optB88-vdW//rev-vdW-DF2 gives ring cleavage of surface-bound cyclo[C(O)CCHCHCHCCH2CH2] to give the open-chain species CCHCHCHCCH2CH2CO* on Rh(211) (remark: the same calculation in rev-vdW-DF2 missed its lab check) a forward barrier E_a,fwd, referenced to the adsorbed reactant of 1.03 eV. r2SCAN+rVV10//rev-vdW-DF2 predicts that the reaction CH3N* → CH2N* + H* on Al/Sc-terminated Al3Sc(111) (remark: the same calculation in rev-vdW-DF2 missed its lab check) has a forward barrier E_a,fwd, referenced to the adsorbed reactant of 1.02 eV.